Calculated properties

The reaction Ru(tmm)(CO)3 → Ru(tmm)(CO)2* + CO (Ru(tmm)(CO)3 = tricarbonyl(trimethylenemethane)ruthenium) at a full inhibitor layer of butanoic acid (bound by nPrCOOH + OH* → C4H7O2* + H2O; 0.7 per nm²) on model SiOCH: methylated a-SiO2, 2.8 Si-CH3 nm⁻², 1.4 OH nm⁻² (at a gas pressure of 10 Pa, in a 1.45 nm² simulation cell) was studied in transition-state theory on optB88-vdW//r2SCAN+rVV10 (remark: not checked against measurements; an unconfirmed saddle; one patch of a glass that a learned potential made; the slab may have a lower form; with estimated vibrations), where its log10 of the net turnover frequency in s⁻¹ at 150 °C, neglecting competing reactions equals -12.5, its log10 of the net turnover frequency in s⁻¹ at 250 °C, neglecting competing reactions equals -10.2 and its log10 of the net turnover frequency in s⁻¹ at 350 °C, neglecting competing reactions equals -8.6.

The reaction [C2H3O2]* + Hf(OtBu)4 → OtBu* + [C2H3O2]Hf(OtBu)3 (Hf(OtBu)4 = tetrakis(tert-butoxo)hafnium) at a full inhibitor layer of acetic acid (bound by AcOH + NH2* → C2H3O2* + NH3; 4.3 per nm²), less one molecule per cell, on amorphous Si3N4 with 4.3 NH2 and 4.3 NH per nm² (1.16 nm² cell, gas at 10 Pa) was studied in transition-state theory on r2SCAN+rVV10 (remark: not checked against measurements; an unconfirmed saddle; crowded by its periodic images; its edge-sharing tetrahedra may be unusually reactive; one patch of a glass that a learned potential made; the slab has a lower form; with estimated vibrations), where its log10 of the net turnover frequency in s⁻¹ at 150 °C, neglecting competing reactions equals -31.5, its log10 of the net turnover frequency in s⁻¹ at 250 °C, neglecting competing reactions equals -27.0 and its log10 of the net turnover frequency in s⁻¹ at 350 °C, neglecting competing reactions equals -23.9.